Calculated properties

Task: estimate the r2SCAN with the gap of HSE06, with independent particles result for CdBiO₂I [Pnma, No. 62].
Answer: extinction coefficient κ of the film at a wavelength of 193 nm 1.52 and thin-film refractive index (n) at λ = 193 nm 2.32

Q: What does r2SCAN with the gap of HSE06, with independent particles give for CaSb₂O₄ [C2/m, No. 12]?
A: The extinction coefficient κ of the film at a wavelength of 193 nm is 1.05 and the thin-film refractive index (n) at λ = 193 nm is 2.20.